Compound, Space group, System, Functional, Result, experimental value
PbBiOF3, "P4/nmm, #129", -, r2SCAN, crystal density 8.38 g/cm3; energy relative to competing phases 21 meV per atom; E_coh 3.99 eV per atom, -
Fe3CoAs4, "P21/m, #11", -, r2SCAN, maximum local moment m_max 1.98 μ_B; magnetization 0.00 T; modulus of the electron spin polarization P(EF) 0.00 %; energy by which FM order is favored over the best competing order -106 meV per magnetic atom, -
BaY2WTe6, "Pm, #6", -, r2SCAN, average volume per atom 36.1 Å³/atom, -
hexagonal Mn3Sn, P63/mmc, "double counting: fixed, kelvin: 600", "PBEsol+DMFT at 600 K with a fixed double counting, paramagnetic", band gap of the paramagnetic state from DMFT 0.0 eV; largest long-lived local moment along one axis in paramagnetic DMFT 3.50 μ_B; largest instantaneous local magnetic moment along one axis from DMFT 3.62 μ_B, "Mn3Sn (P63/mmc): band gap = 0 eV (a metal, no gap)"